Within HSE06 with r2SCAN's spin-orbit shift, 1L-platinum disulfide/1L-ZrSeS is found to have a theoretical bandgap of ZrSeS of 1.376 eV and a theoretical bandgap of PtS2 of 2.621 eV.
1L-tungsten disulfide/1L-SnSb2Te4 was studied in HSE06 with r2SCAN's spin-orbit shift, where its theoretical bandgap of SnSb2Te4 equals 0.585 eV and its theoretical bandgap of WS2 equals 2.044 eV.
Within HSE06 with r2SCAN's spin-orbit shift, ZrNI on HfS2 is found to have a theoretical bandgap of HfS2 of 2.007 eV and a theoretical bandgap of ZrNI of 1.168 eV.
Within HSE06 with r2SCAN's spin-orbit shift, 1L-gallium(II) sulfide/1L-tin monosulfide is found to have a theoretical bandgap of SnS of 2.126 eV and a theoretical bandgap of GaS of 3.297 eV.
InSe on HgI2 was studied in HSE06 with r2SCAN's spin-orbit shift, where its theoretical bandgap of HgI2 equals 2.560 eV and its theoretical bandgap of InSe equals 2.388 eV.
1L-phosphorene/1L-bismuth oxybromide was studied in HSE06 with r2SCAN's spin-orbit shift, where its theoretical bandgap of BiOBr equals 3.083 eV and its theoretical bandgap of phosphorene equals 1.554 eV.
Within HSE06 with r2SCAN's spin-orbit shift, 1L-molybdenum ditelluride/1L-tungsten diselenide is found to have a theoretical bandgap of WSe2 of 1.720 eV and a theoretical bandgap of MoTe2 of 1.367 eV.
PtS2 on MoTeSe was studied in HSE06 with r2SCAN's spin-orbit shift, where its theoretical bandgap of MoTeSe equals 1.592 eV and its theoretical bandgap of PtS2 equals 2.621 eV.
Within HSE06 with r2SCAN's spin-orbit shift, MgPSe3 on WSi2N4 is found to have a theoretical bandgap of WSi2N4 of 2.730 eV and a theoretical bandgap of MgPSe3 of 3.039 eV.
1L-phosphorene/1L-tungsten disulfide was studied in HSE06 with r2SCAN's spin-orbit shift, where its theoretical bandgap of WS2 equals 2.044 eV and its theoretical bandgap of phosphorene equals 1.554 eV.
Within HSE06 with r2SCAN's spin-orbit shift, 1L-molybdenum ditelluride/1L-MgPSe3 is found to have a theoretical bandgap of MgPSe3 of 3.039 eV and a theoretical bandgap of MoTe2 of 1.367 eV.
Within HSE06 with r2SCAN's spin-orbit shift, 1L-zirconium diselenide/1L-WSTe (remark: unreliable, as it has next to no gap) is found to have a theoretical bandgap of WSTe of 1.649 eV and a theoretical bandgap of ZrSe2 of 1.075 eV.